Computed values

## m-zirconium oxide, calcium–hydrogen defect pair (Ca_{Zr}–Hᵢ)
HSE06 hybrid DFT results
remark: the host may rearrange around Ca_Zr–H_i(+1)
(1+/1-) transition level above the valence band: 1.11 eV
(1+/1-) transition level below the conduction band: 4.10 eV

## C26H36Cd2N2S6 (P-1), (-111) surface, ending in H (out of HS) over H, C (out of CH), half a plane of H, H (out of CH), H2S, C, S (out of HS) and CdNH2, from the bulk band edges
HSE06 hybrid DFT results
valence band maximum below the vacuum level: 5.16 eV

## monoclinic ordered AgAlTe₀.₅S₁.₅(110) slab (C2, #5), terminated by Ag over S, from the bulk band edges
HSE06 hybrid DFT results
electron affinity (EA): 3.49 eV

## Bi3B5O12 (Pnma), self-trapped electron
r2SCAN+rVV10 results
trapping energy: 0.66 eV
depth of the level below the bottom of the conduction band: 2.19 eV
lattice distortion energy: 1.53 eV
activation energy for hopping: 0.37 eV

## 4H-SiC (P63mc), Zn on C's site, site 2b at 1/3 2/3 0.44
DD-RSH-CAM results
remark: further charges may be stable
PL band width W(300 K) for hole capture by the 0 state: 0.39 eV

## orthorhombic tungsten semicarbide (W₂C) (Pbcn, #60), dilute magnesium substitutional on tungsten (MgW)
r2SCAN meta-GGA results
ΔH_sol at saturation: 0.20 eV
ΔV: 0.8 Å³ per solute atom

## tetragonal As₂Ba₂Cr₃O₂(001) slab (I4/mmm, #139), terminated by half a layer of Ba over As
r2SCAN meta-GGA results
E_vac − EF: 1.57 eV

## Ni0.233Fe0.767Al (Pm-3m), random alloy
r2SCAN meta-GGA results
remark: The cell didn't keep the structure that is given, since it was strained by 5%, so its values are those of a distorted form
formation energy per atom: -0.31 eV/atom

## MgP2 (P43212), (100) surface, ending in 2 P over Mg
r2SCAN meta-GGA results
directionally averaged tensile surface stress: 0.4 N/m

## Cu2S (P43212), Cr on Cu's site, in the growth that favours it most
r2SCAN with HSE06 band edges results
formation energy ΔEf with the Fermi level at the center of the bandgap: 1.90 eV

## ZnIn4P4S (R3m), (11-20) surface, ending in ZnIn4P4S over ZnIn4P4S, from the bulk band edges
HSE06 hybrid DFT results
valence band maximum below the vacuum level: 5.44 eV

## orthorhombic GeIrTi(001) slab (Pnma, #62), terminated by Ti over Ge
r2SCAN meta-GGA results
surface energy per unit area: 2.21 J/m^2

## rhombohedral O₁₂Sc₆W (R3̄, #148), interstitial oxygen (Oᵢ)
r2SCAN with HSE06 band edges results
(2+/1+) double donor level above the valence band: 0.53 eV
(2+/1+) double donor level below the conduction band: 4.12 eV
(1+/0) donor level above the valence band: 1.12 eV
donor ionization energy (1+/0): 3.53 eV
(0/2-) transition level above the valence band: 1.98 eV
(0/2-) transition level below the conduction band: 2.68 eV

## huntite-type neodymium iron borate(101̄1) slab, terminated by O over O and Fe, from the bulk band edges
HSE06 hybrid DFT results
remark: 4f levels left out
electron affinity (EA): 4.48 eV

## Ga<sub>7</sub>BN<sub>8</sub> (Cm), thulium substituting for gallium, site 4b at 0.34 0.24 0.17, in the growth that favours it most
r2SCAN with HSE06 band edges results
remark: further charges may be stable
formation energy ΔEf with the Fermi level at the center of the bandgap: 1.54 eV

## antiperovskite IK₃O, iodine-site vacancy (VI), at the defect's most favorable μ limit
r2SCAN+rVV10 with HSE06 band edges results
E_form at the VBM (q = +1): -0.62 eV
E_form at the VBM (q = 0): 0.43 eV
E_form at the VBM (q = -1): 2.55 eV